Computed values

At the SOGGA level, orthorhombic Ba6Sr2MgCa3 intermetallic (Imm2, no. 44) shows a ΔE_mix vs. F-43m Ba2SrCa and F-43m Ba2MgCa of 14.72 meV/atom.